Simulation summary

Ni2GeO4 (nickel germanate) in Fd-3m, double counting: following, kelvin: 600
functional: r2SCAN+DMFT at 600 K, paramagnetic
calculated paramagnetic-phase band gap from dynamical mean-field theory: 4.4 eV
largest long-lived local moment of the paramagnet along a single axis from dynamical mean-field theory: 1.88 Bohr magnetons
largest equal-time local moment along one axis in DMFT: 1.91 Bohr magnetons

cubic SrVO3 in Pm-3m, double counting: following, kelvin: 600
functional: r2SCAN+DMFT at 600 K, paramagnetic
calculated paramagnetic-phase band gap from dynamical mean-field theory: 0.0 eV

Ba2CuSi2O7 in P-421m, double counting: following, kelvin: 600
functional: r2SCAN+DMFT at 600 K, paramagnetic
calculated paramagnetic-phase band gap from dynamical mean-field theory: 4.3 eV
largest long-lived local moment of the paramagnet along a single axis from dynamical mean-field theory: 0.91 Bohr magnetons
largest equal-time local moment along one axis in DMFT: 0.96 Bohr magnetons

Cr4ZnGaC2 in P-6m2, double counting: fixed, kelvin: 600
functional: r2SCAN+DMFT at 600 K with a fixed double counting, paramagnetic
calculated paramagnetic-phase band gap from dynamical mean-field theory: 0.0 eV

Ti3Mn in Fm-3m, double counting: fixed, kelvin: 600
functional: r2SCAN+DMFT at 600 K with a fixed double counting, paramagnetic
calculated paramagnetic-phase band gap from dynamical mean-field theory: 0.0 eV
DMFT mass enhancement: 1.32
DMFT Sommerfeld coefficient Cel/T per formula unit: 23.6 mJ/(mol K²)